LuNiP (I41md, tetragonal) was studied in r²SCAN, where its total magnetic moment per atom equals 0.00 μB/atom.
CaBeAl2Si (I4mm) was studied in r²SCAN, where its total magnetic moment per atom equals 0.00 μB/atom.
Ba2ScHO3 (I4mm, tetragonal) was studied in r2SCAN+rVV10, where its total magnetic moment per atom equals 0.00 μB/atom.
SmAgS2 (R-3m) was studied in r2SCAN+rVV10 (remark: 4f moments left out), where its total magnetic moment per atom equals 0.00 μB/atom.
Within r²SCAN, YbGa2 (P6/mmm, hexagonal) is found to have a total magnetic moment per atom of 0.00 μB/atom.
BaBe2Cl6 (C2, monoclinic) was studied in r²SCAN, where its total magnetic moment per atom equals 0.00 μB/atom.
SrY2Te3Se3 (Pmmn, orthorhombic) was studied in r2SCAN+rVV10, where its total magnetic moment per atom equals 0.00 μB/atom.
Within r²SCAN, LiUSiO5 (Aem2, orthorhombic) is found to have a total magnetic moment per atom of 0.00 μB/atom.
Within r2SCAN+rVV10, Gd2SnBr2 (P-3m1, trigonal) is found to have a total magnetic moment per atom of 0.00 μB/atom.
Within r²SCAN, ZnGa (Pnma) is found to have a total magnetic moment per atom of 0.00 μB/atom.
TlIn3Br4 (Amm2, orthorhombic) was studied in optB86b-vdW, where its total magnetic moment per atom equals 0.00 μB/atom.
tetragonal Cu3SnS4 was studied in r²SCAN, where its total magnetic moment per atom equals 0.00 μB/atom.
BiF3 (R-3, rhombohedral) was studied in r2SCAN+rVV10, where its total magnetic moment per atom equals 0.00 μB/atom.
Within GGA-PBEsol, ZrGaAl2 (I4/mmm, tetragonal) is found to have a total magnetic moment per atom of 0.00 μB/atom.
Within r2SCAN+U, Li2CoO3 (C2/m) is found to have a total magnetic moment per atom of 0.00 μB/atom.
Within r²SCAN, RbHg(NO2)3 (R3) is found to have a total magnetic moment per atom of 0.00 μB/atom.